Within r2SCAN on r2SCAN+rVV10 geometries, a surface O atom (bonded to 2 Hf, and to Si of the adsorbate; 0.1 Å above the adsorbate-free surface's top heavy atom) beside reacted Si(OEt)4 (split into C6H15O3Si (on Hf and O) and C2H5O (on Hf)) on bare (001) surface of monoclinic HfO₂ (adsorbed at a surface density of 0.95 × 10¹⁴ per cm²) (remark: the surface is metastable, as it has a lower form; other products may be lower) is found to have an initial-state Bader charge of O (no core hole) of -1.51 e and an atoms-in-molecules (AIM) charge on O with the core vacancy present and its charge counted of -0.86 e.

Within r2SCAN on r2SCAN+rVV10 geometries, an O atom (bonded to H and C, and to Si of the surface; donating an H bond to F) of intact adsorbed MeOH on α-quartz SiO2(0001) with 9.7 F per nm² (adsorbed at a surface density of 0.70 × 10¹⁴ per cm²) is found to have an initial-state Bader charge of O (no core hole) of -1.23 e, an atoms-in-molecules (AIM) charge on O with the core vacancy present and its charge counted of -0.77 e and a Bader electrons gained by the adsorbate upon core-hole creation (overestimates the charge transfer) of 0.12.